First-principles data

Q: What does RPBE give for In diffusion along the coincidence interface of Cu(111) with N-terminated TiN(111) (matched at 4:3 surface cells, rotated by 30°, TiN strained by -2.4% and -2.4%) (remark: the same calculation in r2SCAN missed its lab check; an idealized interface)?
A: The energy of substitutional In relative to the lowest-energy In configuration there is 0.10 eV and the energy difference between the substitutional In–vacancy pair on Cu sites and the most stable state of In there is 0.00 eV.